[DFT-PBEsol] trimanganese silicide (P6₃/mmc), at the lattice parameters of Mn₃Ge: DOS near E_F (about ±0.2 eV) = 1.238 states/eV per atom, degree of spin polarisation around E_F = 41.62 %, maximum local spin moment = 1.495 μ_B, E_MCA (positive: easy axis, negative: easy plane) = -0.161 meV/atom, MAE density (easy axis if positive) = -2.247 MJ/m³, orbital part of the moment on the most strongly magnetic element = 0.015 μ_B [measured: unstrained Mn3Si (DO3, Fm-3m): ordered moment = 0.19 μB (for Mn, A,C site)]
[DFT-r2SCAN] Fe7Si (I4/mmm) (remark: doubtful: it includes the strain energy of another functional's geometry): formation energy = -0.07 eV/atom
[rVV10] C₈H₈I₄ (P2₁/c): volume per atom = 15.1 Å³ per atom
[DFT-r2SCAN] ZrIr₇ (Fm3̄m), +1% uniaxial deformation along [110]: volume per atom = 14.9 Å³ per atom
[DFT-r2SCAN] Ga₂Al₂N₃As (Cm): DOS near E_F (about ±0.2 eV) = 0.064 states/eV per atom
[SevenNet-l3i5 (machine-learned potential)] L21 UNi₂In: volume per atom = 16.9 Å³ per atom
[PBEsol+DMFT] PdAgBr₆ (C2/m), (001) plane strained biaxially by +1.5%: theoretical VBM–CBM gap = 0.00 eV
[r2SCAN+rVV10] Sn₂GeZnSe₄ (Pm): electron band mass = 0.41 m0
[PET-OMat-S (machine-learned potential)] Y₃Fe₂Au (P4/mmm): compression modulus = 72 GPa
[DFT-PBEsol] KBaP (F-43m), +2.4% biaxial strain in the (110) plane, other dimensions held: theoretical smallest valence-to-conduction band gap at the same k-point = 1.259 eV
[DFT-PBEsol] TaRhCoPt (Pmmm), -0.5% uniaxial deformation along [001]: cell length a = 3.743 Å, b = 3.828 Å, length of lattice vector c = 3.844 Å, crystal density = 16.22 g cm⁻³, mean distance to the closest neighbouring atom = 2.677 Å, minimum distance from Ta to its nearest neighbors = 2.677 Å
[DFT-HSE06] Cu₂InGaS₄ (I4̄2m): threshold energy for strong absorption (10 per micrometer) = 2.748 eV, R(589 nm) = 22.42 %, optical constant n at 589 nm = 2.774, Im(ñ) at 589 nm = 0.243, optical constant n at 193 nm = 2.496, Im(ñ) at 193 nm = 1.553
[ωB97X] TiRuAl2 (F-43m), +2.25% biaxial strain in the (111) plane: theoretical VBM–CBM gap = 4.26 eV
[EV93] potassium tantalum oxide (Cmmm): electron band mass = 0.51 m0 [measured: KTaO3 (perovskite, Pm-3m): electron mass = 0.69 m_e]
[DFT (LDA)] V₄CrMn (P4/mmm), (100) plane strained biaxially by +2.4%: volume per atom = 12.2 Å³ per atom
[DFT-HSE06] SrVSbO₆ (P1̄), P1̄ ordering, 33% unlike pairs: threshold energy for strong absorption (10 per micrometer) = 4.463 eV, R(589 nm) = 11.21 %, optical constant n at 589 nm = 2.006, Im(ñ) at 589 nm = 0.000, optical constant n at 193 nm = 2.002, Im(ñ) at 193 nm = 0.726
[DFT-HSE06] MgCu₅S₅Se (P3m1), (0001) plane strained biaxially by +1.5%: theoretical VBM–CBM gap = 0.00 eV
[HSE12] RuNi₆Cu (P4/mmm) (remark: doubtful: it relaxed to a cell whose proportions differ from the given one's by over 8%): magnetic moment = 1.04 μ_B/atom
[DFT-HSE06] Ga₃Al₃P₄As₂ (P3m1): formation energy = -0.58 eV/atom
[DFT-PBEsol] CaMn₂P₂ (I4/mmm), (001) plane strained biaxially by +0.5%: cell length a = 3.831 Å, length of lattice vector c = 9.831 Å, crystal density = 4.878 g cm⁻³, mean distance to the closest neighbouring atom = 2.386 Å, minimum distance from Ca to its nearest neighbors = 3.011 Å, first-shell Ca bond distance (max.) = 3.116 Å
[Stillinger-Weber (force field)] Hg₄Zn₂SeTe₅ (Cm): Hill shear modulus = 16.81 GPa, Young's modulus E in the Hill approximation = 45.14 GPa, Poisson's ratio from the Hill-averaged bulk and shear moduli = 0.343, longitudinal wave speed c_L in a polycrystal = 3.078 km s⁻¹, polycrystalline shear wave velocity = 1.505 km s⁻¹, Debye temperature Θ_D from the average sound velocity = 160.6 K
[DFT-r2SCAN] WSn₂S₆ (R3̄) (remark: doubtful: it includes the strain energy of another functional's geometry): formation energy = -0.52 eV/atom
[HSEsol] NbWPtCu (Pmm2): DOS near E_F (about ±0.2 eV) = 0.520 states/eV per atom, ⟨v_F⟩ = 5.015 10⁵ m/s
[DFT-r2SCAN] tetragonal scheelite lutetium orthoniobate (remark: doubtful: two programs disagree under PBEsol): formation energy = -3.48 eV/atom